Calculations on Ga5AlAs4Sb2 in P3m1 with PET-OMat-S (machine-learned potential) yield a volume of 25.8 A^3/atom.